## surface obtained by adsorbing 5.5 HCl per nm² on the bare (001) face of anatase TiO2, 1.28 nm² cell
rev-vdW-DF2//r2SCAN+rVV10 results
remark: a rebuilt layer, which a real surface needn't reach; the starting surface has a lower form
vacuum potential energy step change from the unmodified surface, relative to the deep-slab potential: 0.74 eV